Calculated properties

| Crystal | Space group | Theory | Remark | Result |
|---|---|---|---|---|
| ZnZrH6 | R-3m | PET-MAD-S 1.6 (machine-learned potential) | - | volume per atom 6.7 Å3/atom |
| delafossite CuScO2 | R-3m | PBEsol | without LO-TO splitting | top zone-centre optical mode 693 1/cm |